## Sr-Ag-Zn-Ga compound SrAgZn₂Ga in Imm2, keeping the SrMgZn₂Ga lattice
WC results
density of electronic states g(E) within roughly 0.2 eV on either side of the Fermi level: 0.526 states/eV per atom

## zirconium titanium selenide (ZrTi₂Se₆) in P3̄m1, -3.6% axial strain in the [11̄00] direction
HSE12s results
calculated band gap: 0.00 eV